DFT results

r²SCAN predicts that an N dangling bond back-bonded to two Si with H added, near the interface of Si<sub>3</sub>N<sub>4</sub> with the polar faces of GaN (interface 2, GaN (000-1) (N face)/amorphous Si<sub>3</sub>N<sub>4</sub>, d = 3.4 Å into the Si<sub>3</sub>N<sub>4</sub>) (remark: one site in one model; a lower structure may be missing; a form with H as a separate proton is probably lower; not checked against measurements) has a binding energy (positive if bound) relative to a free H atom (charge 0 before and after) of 4.26 eV and a binding energy (positive if bound) relative to a free H atom (Fermi level at the VBM of GaN) of 4.26 eV.
HISS gives Sn on Ga's site with added H near the interface of amorphous Al2O3 on β-Ga2O3(-201) (at a depth of 0.5 Å inside the β-Ga<sub>2</sub>O<sub>3</sub>, measured from interface 1) (remark: one site in one model; includes a wider rearrangement of the stack; not checked against measurements) a binding energy (positive if bound) relative to a free H atom (charge 0 before and after) of 3.48 eV and a binding energy (positive if bound) relative to a free H atom (Fermi level at the CBM of β-Ga2O3) of 3.21 eV.
HSE06 predicts that a near-interface V_O–H defect in the a-SiO<sub>2</sub>/β-Ga<sub>2</sub>O<sub>3</sub>(-201) stack (at a depth of 1.0 Å inside the β-Ga<sub>2</sub>O<sub>3</sub>, measured from interface 1) (remark: one site in one model; the passivant doesn't stay bonded at the defect; its depth differs with its charge; not checked against measurements) has a binding energy (positive if bound) relative to a free H atom (charge +1 before and after) of 4.39 eV and a binding energy (positive if bound) relative to a free H atom (Fermi level at the CBM of β-Ga2O3) of 2.47 eV.
r²SCAN predicts that V_N + H near the Al<sub>2</sub>O<sub>3</sub>/GaN(0001) interface (Al<sub>2</sub>O<sub>3</sub>/GaN interface 2, nitrogen-polar (000-1) orientation of the GaN, 0.9 Å into the GaN) (remark: one site in one model; includes a wider rearrangement of the stack; the passivant doesn't stay bonded at the defect; an unsure charge correction; not checked against measurements) has a binding energy (positive if bound) relative to a free H atom (Fermi level at mid-gap of GaN) of 2.24 eV.
HISS gives C_O-H complex near the a-HfO<sub>2</sub>/a-InGaZn<sub>4</sub>O<sub>7</sub> interface (z = 6.2 Å into amorphous InGaZn<sub>4</sub>O<sub>7</sub>, with z = 0 at interface 1) (remark: one site in one model; includes a wider rearrangement of the stack; an unsure charge correction; not checked against measurements) a binding energy (positive if bound) relative to a free H atom (charge +5 before and after) of 3.68 eV, a binding energy (positive if bound) relative to a free H atom (charge +4 before and after) of 0.59 eV, a binding energy (positive if bound) relative to a free H atom (Fermi level at the VBM of amorphous InGaZn4O7) of 5.73 eV, a binding energy (positive if bound) relative to a free H atom (Fermi level at mid-gap of amorphous InGaZn4O7) of 4.03 eV and a binding energy (positive if bound) relative to a free H atom (Fermi level at the CBM of amorphous InGaZn4O7) of 2.33 eV.
HSE06 predicts that V_O with added H near the a-HfO<sub>2</sub>/a-InGaZnO<sub>4</sub> interface (z = 6.3 Å into amorphous InGaZnO<sub>4</sub>, with z = 0 at interface 1) (remark: one site in one model; a nearby site is lower; a lower state of another sort isn't counted; a lower structure may be missing; the passivant doesn't stay bonded at the defect; includes a wider rearrangement of the stack; its depth differs with its charge; not checked against measurements) has a binding energy (positive if bound) relative to a free H atom (charge +2 before and after) of 2.38 eV, a binding energy (positive if bound) relative to a free H atom (Fermi level at the VBM of amorphous InGaZnO4) of 5.42 eV and a binding energy (positive if bound) relative to a free H atom (Fermi level at mid-gap of amorphous InGaZnO4) of 4.11 eV.
r²SCAN gives a Si vacancy with added H near the interface of Si3N4 on Si(001) (1.2 Å into the Si from interface 1) (remark: one site in one model; includes a wider rearrangement of the stack; its rebonding leaves an atom further out short of a bond; the passivant doesn't stay bonded at the defect; its depth differs with its charge; not checked against measurements) a binding energy (positive if bound) relative to a free H atom (charge 0 before and after) of 2.55 eV.
r²SCAN gives V_O with added H near the a-Al<sub>2</sub>O<sub>3</sub>/a-InGa<sub>3</sub>Zn<sub>2</sub>O<sub>8</sub> interface (z = 2.0 Å into amorphous Al<sub>2</sub>O<sub>3</sub>, with z = 0 at interface 1) (remark: one site in one model; the defect moves or rebonds away from this site; an unsure charge correction; a lower structure may be missing; the passivant doesn't stay bonded at the defect; includes a wider rearrangement of the stack; not checked against measurements) a binding energy (positive if bound) relative to a free H atom (Fermi level at the VBM of amorphous InGa3Zn2O8) of 4.74 eV, a binding energy (positive if bound) relative to a free H atom (Fermi level at mid-gap of amorphous InGa3Zn2O8) of 3.88 eV and a binding energy (positive if bound) relative to a free H atom (Fermi level at the CBM of amorphous InGa3Zn2O8) of 3.03 eV.
HSE06 predicts that Si on Ga's site with added H near the interface of pseudomorphic Al0.25Ga0.75N on GaN(0001) (4.2 Å into the Al0.25Ga0.75N from interface 1, the Ga face, (0001), of GaN against Al0.25Ga0.75N) (remark: one site in one model; the passivant doesn't stay bonded at the defect; its depth differs with its charge; not checked against measurements) has a binding energy (positive if bound) relative to a free H atom (Fermi level at the VBM of GaN) of 2.83 eV and a binding energy (positive if bound) relative to a free H atom (Fermi level at mid-gap of GaN) of 1.22 eV.
r²SCAN gives V_Ga + H near the Al<sub>2</sub>SiO<sub>5</sub>/GaN(0001) interface (Al<sub>2</sub>SiO<sub>5</sub>/GaN interface 1, gallium-polar (0001) orientation of the GaN, 3.5 Å into the GaN) (remark: one site in one model; the defect moves or rebonds away from this site; includes a wider rearrangement of the stack; an unsure charge correction; not checked against measurements) a binding energy (positive if bound) relative to a free H atom (charge +4 before and after) of 3.87 eV, a binding energy (positive if bound) relative to a free H atom (charge +3 before and after) of 4.00 eV and a binding energy (positive if bound) relative to a free H atom (Fermi level at the VBM of GaN) of 3.87 eV.
HISS predicts that V_O–H complex near the a-SiO<sub>2</sub>/a-InGaZnO<sub>4</sub> interface, model 2 (z = 1.2 Å into amorphous InGaZnO<sub>4</sub>, with z = 0 at interface 1) (remark: one site in one model; the defect moves or rebonds away from this site; a lower state of another sort isn't counted; an unsure charge correction; a lower structure may be missing; the passivant doesn't stay bonded at the defect; its depth differs with its charge; not checked against measurements) has a binding energy (positive if bound) relative to a free H atom (Fermi level at the VBM of amorphous InGaZnO4) of 5.68 eV, a binding energy (positive if bound) relative to a free H atom (Fermi level at mid-gap of amorphous InGaZnO4) of 3.90 eV and a binding energy (positive if bound) relative to a free H atom (Fermi level at the CBM of amorphous InGaZnO4) of 2.12 eV.
HSE06 gives an O vacancy with added H near the interface of HfO2/SiO2 on Si(001) (model 2) (0.8 Å into the amorphous SiO2 from interface 1, the upper (001) face of Si against SiO2) (remark: one site in one model; the passivant doesn't stay bonded at the defect; its depth differs with its charge; not checked against measurements) a binding energy (positive if bound) relative to a free H atom (Fermi level at the CBM of Si) of 1.67 eV.